Formula  Symmetry  Theory  Remark  Enthalpy of mixing ΔH_mix from the Cm end members In2AlAs2Sb and In2GaAs2Sb [meV per atom]
In4AlGaAs4Sb2  P1, #1  r2SCAN+SOC  doubtful: it includes the strain energy of another functional's geometry  0.712